DFT results

Within DFT-HSE06, a C_{Si}-Hᵢ pair in diamond cubic Si (Fd3̄m) (overall spin moment 0 μB when the defect charge is +1, 1 μB when it is 0) (remark: other motions may carry the capture; such barriers missed their lab check, and real ones can be far lower) is found to have a Marcus electron-capture barrier, q = +1 of 1.78 eV.
P on O's site in α-quartz SiO2 (P3221) (net spin 0 μB at charge +3 and 1 μB at charge +2) was studied in DD-r2SCAN (remark: it has rearranged away from the named sites; one charge is never the lowest (negative U); a lower electronic state was found; an unsure charge correction; one vibration describes it poorly; other motions may carry the capture; such barriers missed their lab check, and real ones can be far lower), where its Marcus-theory energy barrier to hole capture, initial charge +2 equals 0.00 eV.
Within DD-r2SCAN, the Si_{N} defect in beta-Si₃N₄ (P6₃/m) (N site with Si coordination number 3 and average bond distance 1.74 Å, supercell moment 1 μB for charge 0, 0 μB for charge -1, metastable atomic arrangement for charge 0) (remark: one charge is never the lowest (negative U); such barriers missed their lab check, and real ones can be far lower) is found to have a Marcus electron-capture barrier, q = 0 of 1.61 eV and a Marcus-theory energy barrier to hole capture, initial charge -1 of 0.99 eV.
Within DD-r2SCAN, the V_{Ga} defect in monoclinic Ga₂O₃ (Ga site with O coordination number 4 and average bond distance 1.84 Å, supercell moment 1 μB for charge 0, 2 μB for charge -1, metastable atomic arrangement for charge 0) (remark: one charge is never the lowest (negative U); may be a broken-symmetry spin state; other motions may carry the capture; such barriers missed their lab check, and real ones can be far lower) is found to have a Marcus electron-capture barrier, q = 0 of 0.87 eV.
The Be_{Hf} defect in monoclinic HfO₂ (total magnetic moment 0 μB for q = 0 and 1 μB for q = -1, metastable configuration at q = 0) was studied in DD-r2SCAN (remark: it has rearranged away from the named sites; the same atoms are lower as another defect; a lower electronic state was found; one charge is never the lowest (negative U); from an extrapolated curve; such barriers missed their lab check, and real ones can be far lower), where its Marcus electron-capture barrier, q = 0 equals 0.24 eV.
Interstitial Rh in 4H-SiC (P63mc) (net spin 2 μB at charge +1 and 1 μB at charge 0, in a metastable form at charge +1) was studied in DFT-HSE06 (remark: the carrier changes its orbital on the way; such barriers missed their lab check, and real ones can be far lower), where its Marcus-theory energy barrier to hole capture, initial charge 0 equals 0.03 eV.
In on Ga's site next to a vacancy of N in wurtzite GaN (P63mc) (net spin 1 μB at charge +2 and 0 μB at charge +1) was studied in HISS (remark: such barriers missed their lab check, and real ones can be far lower), where its Marcus electron-capture barrier, q = +2 equals 2.14 eV, its classical hole-capture energy barrier from the crossing of the configuration-coordinate curves, initial charge +1 equals 0.03 eV and its Marcus-theory energy barrier to hole capture, initial charge +1 equals 0.04 eV.
Within DFT-HSE06, a vacancy of Ge next to interstitial F in zinc-blende SiGe (F-43m) (an ordered alloy, net spin 0 μB at charge +1 and 1 μB at charge 0) (remark: the same atoms are lower as another defect; one charge is never the lowest (negative U); other motions may carry the capture; such barriers missed their lab check, and real ones can be far lower) is found to have a Marcus electron-capture barrier, q = +1 of 0.93 eV.